DFT results

According to DFT-HSE06, Be on Al's site next to Zn on Al's site in wurtzite AlN (P63mc) (charge -1, spin 1/2, about Cs symmetry, nucleus: N with 1 Be at 1.81 Å, 2 Al at 1.90 Å and 1 Zn at 2.24 Å, with the most spin) has an isotropic ¹⁴N hyperfine coupling a of 17.6 MHz, an axial ¹⁴N hyperfine coupling b (A∥ = a + 2b) of 30.8 MHz, a quadrupole coupling eQVzz/h of ¹⁴N of 5.76 MHz, a field-gradient asymmetry η of 0.02, a net spin on the atom (in its Voronoi cell) of 0.654 electrons and a net s spin on the atom (in its PAW sphere) of 0.015 electrons.